SOGGA11 predicts that ScSbSe (I4/mmm) (on the lattice of ScAsSe) has a lowest optical phonon at the zone centre (negative if imaginary) of -62.12 cm⁻¹.

r2SCAN gives Mg4Zn3O7 (I4/mmm) (-4.5% biaxial strain in the (001) plane) a strain normal to the (001) plane of 4.618 %.

rSCAN gives LiCuAl2O4 (R-3m) (2 + 2 superlattice) (remark: doubtful: it includes the strain energy of another functional's geometry) an energy of formation of -2.6 eV/atom.

r2SCAN predicts that Al2Pt3PdZr2 (P3m1) (on the lattice of Zr2PdNi3Al2) has a density of states within about 0.2 eV of the Fermi level of 0.505 states/eV per atom.

HSE06 gives Ga2CrTe4 (P-3m1) a calculated band gap of 0.0 eV.

PET-OMAD-S (machine-learned potential) predicts that K2I3Cl (P-1) has an elastic Debye temperature of 103.0 K.

r2SCAN predicts that HgTl2PbBr4 (C2/m) (-0.75% biaxial strain in the (010) plane) has a calculated band gap of 2.2 eV.

HISS gives MnCaF6 (R-3) (+0.5% biaxial strain in the (0001) plane) a lowest optical phonon at the zone centre (negative if imaginary) of 47.63 cm⁻¹.

PET-OMat-S (machine-learned potential) predicts that W4Ti (R-3m) has an energy of formation of -0.1 eV/atom.

r2SCAN gives Al2Ag2Mg (C2/m) (remark: without LO-TO splitting) a top optical phonon of 342 cm-1.

TASK predicts that Pt2SnHfSe8 (P2/m) (-1.2% uniaxial strain along [100]) has a calculated band gap of 0.8 eV.

r2SCAN+D3(BJ)-ATM gives Ba2CuAgCd2S5 (Cm) a volume of 23 Å³/atom.